We ran HSE06 on a C dangling bond (backed by three Si, a C adatom over a second-layer C) near the interface of SiO2 on the polar faces of 4H-SiC (model 2) (0.4 Å into the amorphous SiO2 from interface 1, the Si face, (0001), of 4H-SiC against SiO2) (remark: one site in one model; this method missed its lab check) and found that its isotropic C-13 hyperfine coupling of the atom with the most spin (charge state 0) is 238.7 MHz.